Calculated properties

Compound, System, Functional, Remark, Result
amorphous GeSe2, "one CO2 molecule, at one cell's bottleneck, centred 2.42 Å from the nearest atom of the undisturbed glass, closest contact O to Se 2.83 Å, at the transition state", r²SCAN+rVV10, a learned potential made the glass, sum of the net Bader charges of the molecule's atoms -0.11 e; internuclear distance of the longest bond in the molecule 1.169 Å; maximum host-atom displacement 1.07 Å; deformation energy of the glass 0.71 eV
As2Se3 (amorphous), "one CH4 molecule, at the TS, bottleneck of one cell, d(center–nearest atom) = 1.76 Å in the unperturbed host, guest–host d_min = 2.49 Å for H···As", r²SCAN+rVV10, "a learned potential made the glass; one of the path's saddles is unconfirmed, so the barrier may be too low; a lower path may be missing", sum of the net Bader charges of the molecule's atoms -0.02 e; internuclear distance of the longest bond in the molecule 1.093 Å; maximum host-atom displacement 1.54 Å; deformation energy of the glass 0.90 eV
non-crystalline SiOₓ of composition x = 1.75 (Si40O70 cell), "one N2 molecule, static structure, most stable location in one simulation box, center-to-nearest-atom distance in undisturbed glass: 3.39 Å, shortest contact: N···O 3.22 Å", r²SCAN+rVV10, the glass is a bond-switching model, sum of the net Bader charges of the molecule's atoms 0.00 e; length of the intramolecular bond (r_intra) 1.112 Å; maximum host-atom displacement 0.04 Å; deformation energy of the glass 0.00 eV
GeO2 (amorphous), "one H2O molecule, at the TS, bottleneck of one cell, d(center–nearest atom) = 2.72 Å in the unperturbed host, guest–host d_min = 1.99 Å for H···O", r²SCAN+rVV10, "a learned potential made the glass; what the saddle joins is unconfirmed; one of the path's saddles is unconfirmed, so the barrier may be too low; a lower path may be missing", sum of the net Bader charges of the molecule's atoms 0.00 e; internuclear distance of the longest bond in the molecule 0.969 Å; maximum host-atom displacement 0.10 Å; deformation energy of the glass 0.07 eV
CaMgSi2O6 (amorphous), "one H2 molecule, at one cell's bottleneck, in a ring of 1 Ca, 2 Mg, 2 Si and 5 O atoms, centred 1.73 Å from the nearest atom of the undisturbed glass, closest contact H to O 1.81 Å, at the transition state", r²SCAN+rVV10, a learned potential made the glass, sum of the net Bader charges of the molecule's atoms -0.04 e; length of the intramolecular bond (r_intra) 0.743 Å; maximum host-atom displacement 0.43 Å; deformation energy of the glass 0.47 eV
porous organosilicate glass (SiCOH) with two methyl groups to three Si (modelled as Si27C18O45H54), "one NO molecule, at one cell's bottleneck, centred 2.66 Å from the nearest atom of the undisturbed glass, closest contact N to H 2.71 Å, at the transition state", r²SCAN+rVV10, "the glass is a bond-switching model; the search can miss sites where the gas takes an electron or reacts; the top is approximate, as no saddle converged", sum of the net Bader charges of the molecule's atoms -0.01 e; proportion of the isolated molecule's spin that remains localised on it 0.99; length of the intramolecular bond (r_intra) 1.165 Å; maximum host-atom displacement 0.25 Å; deformation energy of the glass 0.01 eV
Na2Si2O5 (amorphous), "one N2 molecule, static structure, most stable location in one simulation box, center-to-nearest-atom distance in undisturbed glass: 2.92 Å, shortest contact: N···Na 2.46 Å", r²SCAN+rVV10, a learned potential made the glass; bonds of the glass change, sum of the net Bader charges of the molecule's atoms -0.03 e; length of the intramolecular bond (r_intra) 1.111 Å; maximum host-atom displacement 1.44 Å; deformation energy of the glass 0.05 eV
amorphous Hf2Si2O5N2, "one H2O molecule, at one cell's bottleneck, centred 1.69 Å from the nearest atom of the undisturbed glass, closest contact H to O 1.40 Å, at the transition state", r²SCAN+rVV10, "a learned potential made the glass; bonds of the glass change; for the intact gas, which may also react with the glass; the gas reacts beyond the saddle; a lower path may be missing", sum of the net Bader charges of the molecule's atoms -0.10 e; internuclear distance of the longest bond in the molecule 1.057 Å; maximum host-atom displacement 1.04 Å; deformation energy of the glass 3.55 eV; residual strain energy after gas removal 0.49 eV